Computed values

Ni₂AgCu₃ intermetallic (Pm, monoclinic) / PET-OMat-S (machine-learned potential) / Hill shear modulus 54.78 GPa / E_Hill 146.4 GPa / νH 0.337 / longitudinal wave velocity of the polycrystalline aggregate 4.893 km s⁻¹ / S-wave velocity of the polycrystalline material 2.429 km s⁻¹ / Debye temperature from elastic constants 350.7 K
In₂PSb (R3m, rhombohedral), (11-20) biaxial strain, ε = -0.8% / DFT-PBEsol / cell parameter a 4.359 angstrom / unit cell dimension c 21.41 angstrom / volumetric mass density 5.369 g cm⁻³ / mean NN distance 2.608 angstrom / shortest bond length from P to its first coordination sphere 2.534 angstrom / distance from phosphorus to the furthest atom in its first coordination sphere 2.631 angstrom